DFT-HSE06 gives the F$_{\mathrm{C}}$–As$_{\mathrm{Si}}$ pair in 4H-SiC (ground-state configuration in each charge state) (remark: not checked against measurements) a relaxation volume (charge +2, Fermi level at the valence band top) of 7.3 Å³, a relaxation volume (charge +2, Fermi level at the conduction band bottom) of 8.0 Å³, a slope of the formation energy with tensile biaxial strain in the (001) plane (charge +2, Fermi level at the valence band top) of -305 meV/%, a slope of the formation energy with tensile strain under uniaxial stress along [100] (charge +2, Fermi level at the valence band top, minimum over orientations) of -162 meV/% and a slope of the formation energy with tensile strain under uniaxial stress along [100] (charge +2, Fermi level at the valence band top, maximum over orientations) of -38 meV/%.
r2SCAN+rVV10 gives a wurtzite-phase AlN(0001) layer between two gold (111) contacts held at the same potential (8 cation planes thick, fcc Au strained to fit the film, abrupt single-domain model, at the interface that the polarization points away from) (remark: not checked against measurements; the electrode is strained by up to 6.6%) an areal density of contacts from the film's N to the electrode's Au of 12.0 per nm², a shortest length of contacts from the film's N to the electrode's Au of 2.15 Å and a mean length of contacts from the film's N to the electrode's Au of 2.15 Å.
LAK + Boltzmann transport with a constant mean free path gives ordered ZrSb$_{0.5}$P$_{0.5}$ (P6$_3$/mmc) (relaxed using the r2SCAN functional) (remark: the same calculation in r2SCAN missed its lab check) an ordinary weak-field Hall coefficient at 295 K (negative if electron-like) (field along a) of -14.6 ×10⁻¹⁰ m³/C, an ordinary weak-field Hall coefficient at 295 K (negative if electron-like) (field along c) of -6.50 ×10⁻¹⁰ m³/C and an ordinary weak-field Hall coefficient at 295 K (negative if electron-like) (averaged over directions) of -11.9 ×10⁻¹⁰ m³/C.
DFT-r2SCAN gives interstitial O at the asymmetric 35.4° grain boundary (1 -4 1)/(-11 -4 5) (Σ27) in bcc Mo (site ranked 2 of 87 from the most stable by a learned potential, 0.79 solute atoms per nm²) (remark: not checked against measurements; the solute changed the boundary's structure) a segregation energy from its most stable site in bulk Mo (negative if bound) of -2.37 eV.
DFT-HSE06 predicts that N on O's site next to a vacancy of O in HfO2 (Pca21) (charge 0, spin 1/2, on the O site with 3 Hf at a mean 2.10 Å and the O site with 4 Hf at a mean 2.18 Å, about C1 symmetry, nucleus: Hf with 5 O at 2.08 to 2.19 Å and 1 N at 2.12 Å, 3.92 Å from the atom with the most spin) (remark: hardly checked against measurements for such a metal; the electron may be partly the host's own; the orbital term is left out, and may be large; the isotropic part lacks core polarization) has an isotropic ¹⁷⁷Hf hyperfine coupling a of 57.6 MHz and an axial ¹⁷⁷Hf hyperfine coupling b (A∥ = a + 2b) of 6.87 MHz.
r2SCAN-D4//ωB97X-D3(BJ) predicts that the gas-phase formation of InF$_2$I and HF from InF$_3$ and HI by protonolysis has a reaction enthalpy at 298 K of -91.6 kJ/mol.
PBE0-D3(BJ)//ωB97X-D3(BJ) gives the gas-phase dissociative electron attachment e⁻ + TMCTS → C3H13O4Si4 (SMILES C[SiH]1O[SiH]O[SiH](C)O[SiH](C)O1) + CH3⁻ (parent molecule: 2,4,6,8-tetramethylcyclotetrasiloxane) (remark: not checked against measurements) a thermochemical threshold energy at 0 K of 3.98 eV.
rev-vdW-DF2 gives the platinum (111) surface with adsorbed CH$_3$O (slab cell with a surface area of 1.29 nm²) a mean formation energy per adsorbate (9.3 per nm², against CH4(g), H2O(g) and H2(g)) of 1.79 eV, a mean formation energy per adsorbate (10.1 per nm², against CH4(g), H2O(g) and H2(g)) of 1.91 eV and a mean formation energy per adsorbate (10.9 per nm², against CH4(g), H2O(g) and H2(g)) of 2.08 eV.
r2SCAN + harmonic transition-state theory predicts that F$_{\mathrm{i}}$ migration in Mo$_3$Al (Pm$\bar{3}$n) (remark: not checked against measurements) has a log10 of the diffusivity in m²/s (100 °C) of -12.3, a log10 of the diffusivity in m²/s (400 °C) of -9.8, a log10 of the diffusivity in m²/s (800 °C) of -8.8, an activation energy of diffusion (Arrhenius slope at 400 °C) of 0.40 eV and a log10 of the diffusion prefactor D0 in m²/s (400 °C) of -6.9.
RPBE//r2SCAN+rVV10 predicts that the reaction SiH4(g) + Cl* → H* + SiH3Cl(g) (exchange with a surface group; the two bonds swap partners) at a surface Ge atom on chlorine-terminated Ge(110) surface (in-plane supercell area 1.36 nm²) (remark: not checked against measurements; includes the strain of a crowded layer) has an activation barrier (from the adsorbed state) of 2.30 eV, a transition-state energy (relative to the separated reactants) of 2.35 eV, a reverse barrier (from the adsorbed products) of 3.18 eV and an overall barrier (largest rise from any state to a later one, desorption included) of 2.35 eV.
TASK on r2SCAN+rVV10 geometries predicts that a shorted capacitor of tetragonal (P4mm) PbTiO3 (001) between Pt(001) electrodes (16 cation planes thick, ending in TiO2 below and PbO above, fcc Pt strained to fit the film, abrupt single-domain model, polarized away from the top interface) (remark: the same calculation in HSE06 missed its lab check; a band edge is near the Fermi level in r2SCAN+rVV10, so carriers may spill into the film) has an electron barrier (interface that the polarization points away from) of 1.45 eV, an electron barrier (interface that the polarization points toward) of 0.22 eV, a hole barrier (interface that the polarization points away from) of 1.05 eV and a hole barrier (interface that the polarization points toward) of 2.28 eV.
transition-state theory on optB88-vdW//r2SCAN+rVV10 predicts that (1,3-cyclohexadiene)(p-cymene)ruthenium adsorbed on a full inhibitor layer of (dimethylamino)trimethylsilane (bound by SiMe3(NMe2) + H* → SiC3H9* + C2H7N; 2.8 per nm²), less one molecule per cell, on amorphous SiO$_2$ surface with an OH density of 4.1 nm⁻² (surface cell area 1.45 nm², p = 10 Pa) (remark: not checked against measurements; one patch of a glass that a learned potential made; the slab has a lower form; with estimated vibrations) has a log10 of the equilibrium fractional coverage by the intact molecule, ignoring reactions (250 °C) of -4.3.
LDA on PBEsol geometries gives structurally amorphous NiAl (structure obtained by quenching the liquid) (remark: a learned potential made the glass) a density of states at the Fermi level of 0.44 states/(eV atom) and an energy above the Pm-3m crystal of 0.219 eV/atom.
r2SCAN+rVV10 predicts that a surface Ta atom (bonded to H and 10 Ta; level with the adsorbate-free surface's top heavy atom; one of 2 alike) beside reacted MeOH (split into CH3O (on Ta) and H (on Ta)) on adsorbate-free Ta (110) facet (coverage = 0.81/nm2) (remark: other products may be lower) has a bond length Ta-H of 2.05 Å, a shortest bond length Ta-Ta of 2.78 Å and a longest bond length Ta-Ta of 3.33 Å.
r2SCAN+rVV10 gives polar orthorhombic (Pca21) ZrO2 with Y on 18.8% of the cation sites and compensating vacancies on 4.69% of the O sites (stress-free, one quasi-random Zr26Y6O61 cell, single domain, axis 1 the long one and 3 along the polarization as counted from fluorite) (remark: not checked against measurements; the polar phase is strongly distorted; a more distorted form of the stress-free polar phase is lower) an elastic constant C11 of 307 GPa, an elastic constant C22 of 378 GPa, an elastic constant C33 of 380 GPa, an elastic constant C23 of 132 GPa, an elastic constant C13 of 100 GPa and an elastic constant C12 of 126 GPa.
LAK on r2SCAN geometries gives an O atom (bonded to 1 In and 3 Zn; 3.94 Å from the defect) at an O vacancy (charge +2; the missing O was bonded to 1 In, 1 Ga and 1 Zn; nearest metals Zn at 2.1 Å, Ga at 2.4 Å, In at 2.5 Å, In at 3.0 Å and Zn at 3.0 Å) in a-In–Ga–Zn–O with cation ratio In:Ga:Zn = 4:2:3 (remark: such values missed their lab check; a learned potential made the glass) a quadrupole coupling C_Q of ¹⁷O of -2.70 MHz.